DFT results

Within ωB97M-V/SMD//B3LYP-D4 with 12 explicit outer waters, [TiF₆]2− in water (singlet octahedral complex) is found to have a total IAO charge on the outer water molecules of -0.37 e.